Computed values

According to LAK ΔSCF on r2SCAN geometries, an O atom (neighbours Ga at 1.87 Å (which has 4 O), Zn at 1.99 Å (4 O), Zn at 2.02 Å (4 O), Zn at 2.26 Å (3 O); 3.45 Å from the defect) at an O vacancy (charge 0; the missing O was bonded to 4 Zn; nearest metals Zn at 1.6 Å, Zn at 1.8 Å, Zn at 1.8 Å, Zn at 2.9 Å and Zn at 3.1 Å) in non-crystalline In–Ga–Zn oxide with [In]:[Ga]:[Zn] = 1:3:6 (remark: not checked against measurements; a learned potential made the glass) has a core-level O 1s binding-energy shift (relative to its element's mean in the defect-free film) of -0.03 eV.
According to PBEsol, a (110) SrTiO$_{3}$/SrZrO$_{3}$ perovskite SL ((m, n) = (3, 1) cation planes, stress σ = 0, SG P21, a$_{pc}$ ≤ b$_{pc}$) (remark: not checked against measurements; the cell is polar, so this may be a frozen ferroelectric's response; omits the quantum motion that keeps real SrTiO3 non-polar) has an ionic polarization from formal charges of 16.6 μC/cm².
At the rev-vdW-DF2 level, SiH2I2 adsorbed on Ni-terminated δ-Ni2Si(100) (axes b < a < c) precovered with 2.9 PF3 per nm² (1.05 nm² cell) (remark: the layer rearranges into a higher form than its reference, and a lower one may exist; a pose with a barely broken bond is lower; an adsorbate has partly split; an adsorbed state may be short-lived; it may split as it lands) shows a net Bader charge on the adsorbate of 0.12 e, a work function change on adsorption of -0.39 eV and a highest harmonic wavenumber of the adsorbate of 2144 cm-1.
At the DD-r2SCAN level, the N–La complex (NO–LaHf) in HZO (Pc, no. 7) (ordered alloy, lowest-energy configuration for each charge state) (remark: the pair may not be bound; its two charges lie on unlike sites or axes; not checked against measurements) shows a transition level above valence band (0/-2) of 2.66 eV, a pressure coefficient of the transition level's height above the valence band (0/-2) of 13 meV/GPa and a pressure coefficient of the transition level's depth below the conduction band (0/-2) of 1 meV/GPa.
According to ωB97M-V//r2SCAN+rVV10, the reaction Al* + 3 F* + 2 H2(g) → Al vacancy + AlH2F(g) + 2 HF(g) at a top Al atom (originally bonded to 6 F) on α-AlF3(01-12) at its sixfold site (1.92 nm² cell) (remark: r2SCAN+rVV10 missed its lab check on which materials etch) has an overall reaction energy per atom removed of 8.78 eV.
At the one-shot HSE06 on r2SCAN+rVV10 orbitals and geometries level, a free-standing HfO$_{2}$ slab (parent phase: monoclinic P21/c, orientation: ($\bar{1}$11), cation layers: 6) (2 H$_{2}$O per face per 44 Å² cell, with 2 Gd substituting Hf and 1 O vacancy in the same cell, dopants in cation layer 2) (remark: the same calculation in r2SCAN+rVV10 missed its lab check) shows a segregation energy from the film's middle (negative if favorable) of -0.270 eV per Gd.
At the PBEsol on r2SCAN geometries level, amorphous La$_{2}$O$_{3}$ with one added Sn atom (charge 0 e, most stable site in each amorphous cell, cell-averaged) (remark: not checked against measurements; a learned potential made the glass; the glass settled further in some cells; this method may prefer other sites) shows a solution energy (against bulk Sn) of 1.42 eV and a solution energy (against a free Sn atom) of -2.15 eV.
According to r2SCAN-D4/SMD//B3LYP-D4, the reaction of Ge(SiH$_{3}$)$_{3}$–OH (model compound for SiGe) with HF and the H$_{3}$O⁺ ion that cleaves the Ge–O linkage in water (associative reaction path, 1 M etchant as a preformed complex, 3 added explicit waters) (remark: this method missed its lab check; in ωB97M-V/SMD it lies below a neighboring minimum, so is no barrier from that side) has a Gibbs energy of the second transition state relative to the separated reactants (H transfer, 25 °C) of 13.0 kJ/mol.
At the RPBE on rescaled rev-vdW-DF2 geometries level, subsurface fluorine occupying an interstitial position in Mo(111) (3 F adatoms per cell (5.8 nm⁻²), the most weakly bound one moved to its preferred site between 2.15 and 4.3 Å deep while the rest remain adsorbed) (remark: the same calculation in rev-vdW-DF2 missed its lab check on pure metals; reference state: metastable, as a structure with another adatom moved lies lower) shows an energy relative to F on the surface of 5.60 eV.
At the rev-vdW-DF2 level, the band of the Mo-O stretch of O bonded to Mo (one mode per cell) at the reacting site after the step MoO2Cl2 → MoO2Cl* + Cl* on uncovered rutile SnO$_{2}$(110) slab (cell area 1.3 nm²) (remark: not checked against measurements; the product may have lower forms) shows an infrared intensity (per cell, field normal to the surface) of 70 km/mol.
At the DLPNO-CCSD(T)/CBS//B3LYP-D4 plus ωB97M-V/SMD solvation level, the aqueous oxidation of the Si-Si bond of SiF3-SiH2PH2 (a cluster model of phosphorus-doped silicon) by H2O2 (3 further explicit waters, etchant at 1 mol/L, multistep oxidation) (remark: this method missed its lab check) shows a Gibbs energy barrier at 25 °C (largest rise from the reactants or any minimum reached first) of 60.4 kJ/mol and a log10 of the Eyring rate per bond in s⁻¹ (25 °C, 1 mol/L of etchant) of 2.2.
At the r2SCAN level, a Si vacancy near the SiO$_{2}$/Si(111) interface (0.9 Å into the Si from interface 1, at a site bonded to 1 O + 3 Si) (remark: one site in one model; one charge is only metastable; includes a wider rearrangement of the stack; the carrier is trapped on other atoms nearby; its rebonding leaves an atom further out short of a bond; the same calculation in HSE06 missed its lab check) shows a transition level above valence band of Si (-1/-2) of 1.33 eV.